Calculated properties

gaseous Pt(CO)2(PMe3)⁻, doublet, anion of: dicarbonyl(trimethylphosphine)platinum / ωB97X-D3(BJ) / Hirshfeld atomic charge of Pt: -0.13 e / Hirshfeld charge on each CO ligand: -0.39 e / Hirshfeld charge on the PMe3 ligand: -0.09 e / Hirshfeld spin density on Pt: 0.21 / Hirshfeld spin density on each carbonyl ligand: 0.32 / net spin population on the trimethylphosphane ligand from Hirshfeld partitioning: 0.16